DFT results

| Formula | Case | Method | Remark | Result |
|---|---|---|---|---|
| the reaction BH2N(CH3)2* → N(CH3)2* + BH2* on Mo(110) | - | harmonic transition-state theory on RPBE//rev-vdW-DF2 | - | log10 of the forward rate constant in s⁻¹ (200 °C) 2.4; log10 of the forward rate constant in s⁻¹ (300 °C) 4.4; log10 of the forward rate constant in s⁻¹ (400 °C) 5.9; log10 of the backward rate constant in s⁻¹ (300 °C, per site at unit coverages) 5.9; log10 of the reaction probability per collision from the gas (300 °C) -1.9 |
| reaction CH3C(C)CHC(CH3)CHO* + O* → CH3C(C)CHC(CH3)CO* + OH* on the Ru(0001) surface | - | harmonic transition-state theory on optB88-vdW//rev-vdW-DF2 | the same calculation in rev-vdW-DF2 missed its lab check on barriers; a lower path, on which other bonds change too, may exist | log10 of the forward rate constant in s⁻¹ (200 °C, per site at unit coverages) -2.9; log10 of the forward rate constant in s⁻¹ (300 °C, per site at unit coverages) -0.1; log10 of the forward rate constant in s⁻¹ (400 °C, per site at unit coverages) 1.9; log10 of the backward rate constant in s⁻¹ (300 °C, per site at unit coverages) 0.1 |
| surface reaction RhCl(PF3)2(ads) + Zn(C2H5)(ads) → Rh(PF3)2(ads) + Zn(C2H5)Cl(ads) on Rh(111) | - | harmonic transition-state theory on r²SCAN+rVV10//rev-vdW-DF2 | the same calculation in rev-vdW-DF2 missed its lab check on barriers; only an estimate, as no saddle converged; the slab's lower magnetic state isn't used; a reactant or product has no intact minimum | log10 of the forward rate constant in s⁻¹ (200 °C, per site at unit coverages) 6.7; log10 of the forward rate constant in s⁻¹ (300 °C, per site at unit coverages) 7.8; log10 of the forward rate constant in s⁻¹ (400 °C, per site at unit coverages) 8.6 |
| the reaction NH* + O* → OH* + N* on Si-terminated tetragonal MoSi2(112) | - | harmonic transition-state theory on rev-vdW-DF2 | this method missed its lab check on barriers | log10 of the forward rate constant in s⁻¹ (200 °C, per site at unit coverages) 7.0; log10 of the forward rate constant in s⁻¹ (300 °C, per site at unit coverages) 8.1; log10 of the forward rate constant in s⁻¹ (400 °C, per site at unit coverages) 8.9 |
| CHOH(ads) → CH(ads) + OH(ads) on Pt(111) | - | harmonic transition-state theory on r²SCAN+rVV10//rev-vdW-DF2 | the same calculation in rev-vdW-DF2 missed its lab check on barriers | log10 of the forward rate constant in s⁻¹ (200 °C) 2.6; log10 of the forward rate constant in s⁻¹ (300 °C) 4.5; log10 of the forward rate constant in s⁻¹ (400 °C) 5.8; log10 of the backward rate constant in s⁻¹ (300 °C, per site at unit coverages) 4.5 |
| reaction Ni(acac)* → Ni* + acac* on Al/Ni-terminated NiAl(110) precovered with 12.8 Al per nm² | 0.94 nm² cell, acac: acetylacetonate | harmonic transition-state theory on r²SCAN+rVV10//rev-vdW-DF2 | the same calculation in rev-vdW-DF2 missed its lab check on clean surfaces' barriers; an adsorbed state may be short-lived | log10 of the forward rate constant in s⁻¹ (200 °C) 11.7; log10 of the forward rate constant in s⁻¹ (300 °C) 11.9; log10 of the forward rate constant in s⁻¹ (400 °C) 12.1 |
| the reaction AlH(CH3)2* → AlH(CH3)* + CH3* on Al/Sc-terminated Al3Sc(111) | - | harmonic transition-state theory on r²SCAN+rVV10//rev-vdW-DF2 | the same calculation in rev-vdW-DF2 missed its lab check on barriers | log10 of the forward rate constant in s⁻¹ (200 °C) 6.8; log10 of the forward rate constant in s⁻¹ (300 °C) 7.9; log10 of the forward rate constant in s⁻¹ (400 °C) 8.6; log10 of the backward rate constant in s⁻¹ (300 °C, per site at unit coverages) 6.8; log10 of the reaction probability per collision from the gas (300 °C) 0.0 |
| CHOH_ad → CH_ad + OH_ad on NiSi(010) (Ni/Si-term., b < a < c) | - | harmonic transition-state theory on optB88-vdW//rev-vdW-DF2 | the same calculation in rev-vdW-DF2 missed its lab check on barriers | log10 of the forward rate constant in s⁻¹ (200 °C) 10.5; log10 of the forward rate constant in s⁻¹ (300 °C) 11.0; log10 of the forward rate constant in s⁻¹ (400 °C) 11.3; log10 of the backward rate constant in s⁻¹ (300 °C, per site at unit coverages) -2.6 |
| CH3OH(a) → CH2OH(a) + H(a) on the W(110) facet | - | harmonic transition-state theory on optB88-vdW//rev-vdW-DF2 | the same calculation in rev-vdW-DF2 missed its lab check on barriers | log10 of the forward rate constant in s⁻¹ (200 °C) 4.7; log10 of the forward rate constant in s⁻¹ (300 °C) 6.0; log10 of the forward rate constant in s⁻¹ (400 °C) 6.9; log10 of the backward rate constant in s⁻¹ (300 °C, per site at unit coverages) 1.5; log10 of the reaction probability per collision from the gas (300 °C) -2.5 |
| the reaction AlH2(N(CH3)3)* → AlH2* + N(CH3)3* on Al-terminated Al3Ta(110) | - | harmonic transition-state theory on r²SCAN+rVV10//rev-vdW-DF2 | the same calculation in rev-vdW-DF2 missed its lab check on barriers | log10 of the forward rate constant in s⁻¹ (200 °C) 4.9; log10 of the forward rate constant in s⁻¹ (300 °C) 6.4; log10 of the forward rate constant in s⁻¹ (400 °C) 7.5; log10 of the backward rate constant in s⁻¹ (300 °C, per site at unit coverages) 7.6 |
| the reaction CH3N* → CH3* + N* on Co/Si-terminated CoSi(100) | - | harmonic transition-state theory on rev-vdW-DF2 | this method missed its lab check on barriers | log10 of the forward rate constant in s⁻¹ (200 °C) -2.9; log10 of the forward rate constant in s⁻¹ (300 °C) -0.1; log10 of the forward rate constant in s⁻¹ (400 °C) 1.9; log10 of the backward rate constant in s⁻¹ (300 °C, per site at unit coverages) 2.3 |
| CH3N(CH)CH* dissociation into CH3NCH* and CH* on the Al/Ir-terminated IrAl(110) surface | - | harmonic transition-state theory on r²SCAN+rVV10//rev-vdW-DF2 | the same calculation in rev-vdW-DF2 missed its lab check on barriers | log10 of the forward rate constant in s⁻¹ (200 °C) -2.9; log10 of the forward rate constant in s⁻¹ (300 °C) -0.2; log10 of the forward rate constant in s⁻¹ (400 °C) 1.8; log10 of the backward rate constant in s⁻¹ (300 °C, per site at unit coverages) 2.3 |
| the reaction CHOH* → HCO* + H* on Al/Co-terminated CoAl(110) | - | harmonic transition-state theory on rev-vdW-DF2 | this method missed its lab check on barriers | log10 of the forward rate constant in s⁻¹ (200 °C) 8.9; log10 of the forward rate constant in s⁻¹ (300 °C) 9.8; log10 of the forward rate constant in s⁻¹ (400 °C) 10.4; log10 of the backward rate constant in s⁻¹ (300 °C, per site at unit coverages) -1.0 |
| C2H6(a) → C2H5(a) + H(a) on the Ir(211) facet | - | harmonic transition-state theory on rev-vdW-DF2 | this method missed its lab check on barriers | log10 of the forward rate constant in s⁻¹ (200 °C) 10.7; log10 of the forward rate constant in s⁻¹ (300 °C) 11.0; log10 of the forward rate constant in s⁻¹ (400 °C) 11.2; log10 of the backward rate constant in s⁻¹ (300 °C, per site at unit coverages) 4.0; log10 of the reaction probability per collision from the gas (300 °C) -0.5 |
| reaction Cu(hfac)2* → Cu(CF3C(O)CC(CF3)O)(hfac)* + H* on Al-terminated θ-CuAl2(001) | hfac: hexafluoroacetylacetonate | harmonic transition-state theory on optB88-vdW//rev-vdW-DF2 | the same calculation in rev-vdW-DF2 missed its lab check on barriers; the surface itself rearranges; it probably has a faster way to split | log10 of the forward rate constant in s⁻¹ (200 °C) -7.6; log10 of the forward rate constant in s⁻¹ (300 °C) -4.0; log10 of the forward rate constant in s⁻¹ (400 °C) -1.4; log10 of the backward rate constant in s⁻¹ (300 °C, per site at unit coverages) 0.5; log10 of the reaction probability per collision from the gas (300 °C) 0.0 |
| dissociation of adsorbed CHNH into CNH* and H* on Si-terminated Mo5Si3(110) | - | harmonic transition-state theory on rev-vdW-DF2 | this method missed its lab check on barriers; the barrier may be too low, as DFT didn't follow the whole path; a much lower path may exist | log10 of the forward rate constant in s⁻¹ (200 °C) 2.3; log10 of the forward rate constant in s⁻¹ (300 °C) 4.5; log10 of the forward rate constant in s⁻¹ (400 °C) 6.1; log10 of the backward rate constant in s⁻¹ (300 °C, per site at unit coverages) 5.8 |
| formation of Ta(NH2)Br2* and HBr* from Ta(NH2)Br3* and H* on the nitrogen-terminated (10-11) facet of ε-TaN | - | harmonic transition-state theory on RPBE//rev-vdW-DF2 | the surface itself rearranges; only an estimate, as no saddle converged | log10 of the forward rate constant in s⁻¹ (200 °C, per site at unit coverages) -42.2; log10 of the forward rate constant in s⁻¹ (300 °C, per site at unit coverages) -32.5; log10 of the forward rate constant in s⁻¹ (400 °C, per site at unit coverages) -25.6; log10 of the backward rate constant in s⁻¹ (300 °C, per site at unit coverages) -17.8 |
| the reaction SiCl(CH3)2* → Si(CH3)2* + Cl* on Ni(111) | - | harmonic transition-state theory on r²SCAN+rVV10//rev-vdW-DF2 | the same calculation in rev-vdW-DF2 missed its lab check on barriers | log10 of the forward rate constant in s⁻¹ (200 °C) 12.3; log10 of the forward rate constant in s⁻¹ (300 °C) 12.4; log10 of the forward rate constant in s⁻¹ (400 °C) 12.4; log10 of the backward rate constant in s⁻¹ (300 °C, per site at unit coverages) 7.6 |
| reaction OH* → H* + O* on Si-terminated ZrSi2(021) (axes c < a < b) | - | harmonic transition-state theory on optB88-vdW//rev-vdW-DF2 | the same calculation in rev-vdW-DF2 missed its lab check on barriers | log10 of the forward rate constant in s⁻¹ (200 °C) 3.6; log10 of the forward rate constant in s⁻¹ (300 °C) 5.2; log10 of the forward rate constant in s⁻¹ (400 °C) 6.4; log10 of the backward rate constant in s⁻¹ (300 °C, per site at unit coverages) -1.4 |
| the reaction CH2CH* → CH2C* + H* on Mo/N-terminated β-Mo2N(001) | - | harmonic transition-state theory on RPBE//rev-vdW-DF2 | - | log10 of the forward rate constant in s⁻¹ (200 °C) 13.0; log10 of the forward rate constant in s⁻¹ (300 °C) 13.1; log10 of the forward rate constant in s⁻¹ (400 °C) 13.1; log10 of the backward rate constant in s⁻¹ (300 °C, per site at unit coverages) 7.0 |
| the reaction O2* → 2 O* on Si-terminated Mo3Si(110) | - | harmonic transition-state theory on r²SCAN+rVV10//rev-vdW-DF2 | the same calculation in rev-vdW-DF2 missed its lab check on barriers; it probably has a faster way to split | log10 of the forward rate constant in s⁻¹ (200 °C) 12.6; log10 of the forward rate constant in s⁻¹ (300 °C) 12.8; log10 of the forward rate constant in s⁻¹ (400 °C) 12.8; log10 of the reaction probability per collision from the gas (300 °C) 0.0 |
| the reaction Ni(CH2CHCH2)(Cp)* + H* → Ni(Cp)* + CH3CHCH2* on Ni-terminated δ-Ni2Si(100) (axes b < a < c) | - | harmonic transition-state theory on r²SCAN+rVV10//rev-vdW-DF2 | the same calculation in rev-vdW-DF2 missed its lab check on barriers; only an estimate, as no saddle converged | log10 of the forward rate constant in s⁻¹ (200 °C, per site at unit coverages) 4.5; log10 of the forward rate constant in s⁻¹ (300 °C, per site at unit coverages) 6.0; log10 of the forward rate constant in s⁻¹ (400 °C, per site at unit coverages) 7.1; log10 of the backward rate constant in s⁻¹ (300 °C, per site at unit coverages) 1.3 |
| reaction Sc(MeCp)2* → Sc(cyclo[C(CH2)CHCHCHCH])(MeCp)* + H* on Sc/Si-terminated ScSi(010) (axes c < a < b) | - | harmonic transition-state theory on optB88-vdW//rev-vdW-DF2 | the same calculation in rev-vdW-DF2 missed its lab check on barriers; the barrier may be too low, as DFT didn't follow the whole path | log10 of the forward rate constant in s⁻¹ (200 °C) 1.7; log10 of the forward rate constant in s⁻¹ (300 °C) 3.7; log10 of the forward rate constant in s⁻¹ (400 °C) 5.1; log10 of the backward rate constant in s⁻¹ (300 °C, per site at unit coverages) 3.1 |
| reaction iPr-dad* → CH3CH(CH3)NCHCNCH(CH3)CH3* + H* on Si-terminated NiSi2(111) | iPr-dad: 1,4-diisopropyl-1,4-diazabutadiene | harmonic transition-state theory on r²SCAN+rVV10//rev-vdW-DF2 | the same calculation in rev-vdW-DF2 missed its lab check on barriers | log10 of the forward rate constant in s⁻¹ (200 °C) 2.1; log10 of the forward rate constant in s⁻¹ (300 °C) 4.0; log10 of the forward rate constant in s⁻¹ (400 °C) 5.4; log10 of the backward rate constant in s⁻¹ (300 °C, per site at unit coverages) 7.0; log10 of the reaction probability per collision from the gas (300 °C) 0.0 |